Simulation summary

[RPBE] diffusion of the interstitial B along the Σ5 (310)[001] symmetric tilt grain boundary in fluorite NiSi2 (remark: not checked against measurements; some host atoms leave their sites in the lowest form): segregation energy referenced to the identical defect in bulk NiSi2 (negative values favor segregation) = -2.79 eV